DFT (PBEsol) gives Ag6La5Sr (space group Cmmm, No. 65) an average volume per atom of 26.7 Å³ per atom.

r2SCAN meta-GGA predicts that ordered InP0.75Sb0.25 (space group R3m, No. 160) has an average volume per atom of 28.0 Å³ per atom.

r2SCAN meta-GGA predicts that ordered AlP0.5As0.5 (space group I-42d, No. 122) has an average volume per atom of 21.7 Å³ per atom.

HSE06 hybrid DFT gives Ti2PtGe2 (space group P4/mbm) an average volume per atom of 15.6 Å³ per atom.

PET-OMat-S (machine-learned potential) gives ordered Y2CoIn0.5Ga1.5 (space group Cm, No. 8) an average volume per atom of 21.3 Å³ per atom.

MACE-MPA-0+D3(BJ) (machine-learned potential) gives MgHg3ZnTe5 (space group R3m) an average volume per atom of 33.5 Å³ per atom.

PET-OMAD-S (machine-learned potential) predicts that SnZn2MgSe4 (space group I-42m, No. 121) has an average volume per atom of 26.6 Å³ per atom.

r2SCAN+SOC gives AlCuLaSi2 (space group I-4m2, No. 119) an average volume per atom of 18.1 Å³ per atom.